Simulation summary

formula; space group; functional; result
YPd3Ga2; P6/mmm, #191; r²SCAN; "mean Bader basin volume V_Bader of Y 16.6 Å^3; mean Bader basin volume V_Bader of Pd 20.0 Å^3; mean Bader basin volume V_Bader of Ga 14.1 Å^3"
Sc3GaS2; Immm, #71; r²SCAN; "mean Bader basin volume V_Bader of Sc 11.2 Å^3; mean Bader basin volume V_Bader of Ga 28.6 Å^3; mean Bader basin volume V_Bader of S 25.1 Å^3"
La3Rh7P4; C2/m, #12; r²SCAN; "mean Bader basin volume V_Bader of La 18.8 Å^3; mean Bader basin volume V_Bader of Rh 17.2 Å^3; mean Bader basin volume V_Bader of P 15.7 Å^3"
NdMgCu4; F-43m; r²SCAN; "mean Bader basin volume V_Bader of Nd 19.5 Å^3; mean Bader basin volume V_Bader of Mg 6.7 Å^3; mean Bader basin volume V_Bader of Cu 17.4 Å^3"
CsBa2SnS4Cl; P21/c; r²SCAN+rVV10; "mean Bader basin volume V_Bader of Cs 37.5 Å^3; mean Bader basin volume V_Bader of Ba 26.9 Å^3; mean Bader basin volume V_Bader of Sn 17.1 Å^3; mean Bader basin volume V_Bader of S 33.3 Å^3; mean Bader basin volume V_Bader of Cl 34.4 Å^3"
LaAuZn2; Amm2, #38; r²SCAN; "mean Bader basin volume V_Bader of La 21.9 Å^3; mean Bader basin volume V_Bader of Au 25.4 Å^3; mean Bader basin volume V_Bader of Zn 17.5 Å^3"
Nb5Ga; Cmmm, #65; r²SCAN; "mean Bader basin volume V_Bader of Nb 17.4 Å^3; mean Bader basin volume V_Bader of Ga 18.1 Å^3"
Ag2MgAlS4; I-4, #82; r²SCAN; "mean Bader basin volume V_Bader of Ag 21.5 Å^3; mean Bader basin volume V_Bader of Mg 6.4 Å^3; mean Bader basin volume V_Bader of Al 5.2 Å^3; mean Bader basin volume V_Bader of S 30.6 Å^3"
TlScSe2; P63/mmc, #194; r²SCAN+rVV10; "mean Bader basin volume V_Bader of Tl 28.8 Å^3; mean Bader basin volume V_Bader of Sc 10.8 Å^3; mean Bader basin volume V_Bader of Se 31.3 Å^3"
V13Al3; Amm2; r²SCAN; "mean Bader basin volume V_Bader of V 13.5 Å^3; mean Bader basin volume V_Bader of Al 15.3 Å^3"
La2Zn2Ge3; Cmcm, #63; r²SCAN; "mean Bader basin volume V_Bader of La 22.9 Å^3; mean Bader basin volume V_Bader of Zn 16.8 Å^3; mean Bader basin volume V_Bader of Ge 24.4 Å^3"
CaLa3Bi2; P-4m2, #115; r²SCAN+rVV10; "mean Bader basin volume V_Bader of Ca 16.5 Å^3; mean Bader basin volume V_Bader of La 31.5 Å^3; mean Bader basin volume V_Bader of Bi 46.7 Å^3"
MgNbNi2; P4/mmm, #123; r²SCAN; "mean Bader basin volume V_Bader of Mg 5.4 Å^3; mean Bader basin volume V_Bader of Nb 14.1 Å^3; mean Bader basin volume V_Bader of Ni 18.0 Å^3"
CaLaAu4Zn2; P4/mmm, #123; r²SCAN; "mean Bader basin volume V_Bader of Ca 12.1 Å^3; mean Bader basin volume V_Bader of La 19.9 Å^3; mean Bader basin volume V_Bader of Au 25.6 Å^3; mean Bader basin volume V_Bader of Zn 16.4 Å^3"
Mn9(PO4)8; P-1, #2; r²SCAN+U; "mean Bader basin volume V_Bader of Mn 9.8 Å^3; mean Bader basin volume V_Bader of P 2.8 Å^3; mean Bader basin volume V_Bader of O 15.7 Å^3"
BaAg3Si; P4/nmm, #129; r²SCAN; "mean Bader basin volume V_Bader of Ba 26.4 Å^3; mean Bader basin volume V_Bader of Ag 23.0 Å^3; mean Bader basin volume V_Bader of Si 20.5 Å^3"
Er6CoBr10; P-1; r²SCAN+rVV10; "mean Bader basin volume V_Bader of Er 16.6 Å^3; mean Bader basin volume V_Bader of Co 27.8 Å^3; mean Bader basin volume V_Bader of Br 36.5 Å^3"
SbAsP2; Cm; r²SCAN+rVV10; "mean Bader basin volume V_Bader of Sb 25.4 Å^3; mean Bader basin volume V_Bader of As 23.5 Å^3; mean Bader basin volume V_Bader of P 22.2 Å^3"
Y2Pt2O7; Fd-3m; r²SCAN; "mean Bader basin volume V_Bader of Y 12.0 Å^3; mean Bader basin volume V_Bader of Pt 13.1 Å^3; mean Bader basin volume V_Bader of O 11.7 Å^3"
LaRhPtAl5; Imm2, #44; r²SCAN; "mean Bader basin volume V_Bader of La 22.8 Å^3; mean Bader basin volume V_Bader of Rh 35.1 Å^3; mean Bader basin volume V_Bader of Pt 37.0 Å^3; mean Bader basin volume V_Bader of Al 10.6 Å^3"
RbSc5Se8; C2/m; r²SCAN+rVV10; "mean Bader basin volume V_Bader of Rb 29.8 Å^3; mean Bader basin volume V_Bader of Sc 10.7 Å^3; mean Bader basin volume V_Bader of Se 34.0 Å^3"
La2MnNi9; Cmmm, #65; r²SCAN; "mean Bader basin volume V_Bader of La 19.4 Å^3; mean Bader basin volume V_Bader of Mn 12.9 Å^3; mean Bader basin volume V_Bader of Ni 13.4 Å^3"
CePt4P2; Pnma, #62; r²SCAN; "mean Bader basin volume V_Bader of Ce 18.3 Å^3; mean Bader basin volume V_Bader of Pt 18.7 Å^3; mean Bader basin volume V_Bader of P 13.2 Å^3"
CaRh6Ge3Sb; P-6m2; r²SCAN; "mean Bader basin volume V_Bader of Ca 13.0 Å^3; mean Bader basin volume V_Bader of Rh 17.6 Å^3; mean Bader basin volume V_Bader of Ge 14.7 Å^3; mean Bader basin volume V_Bader of Sb 15.0 Å^3"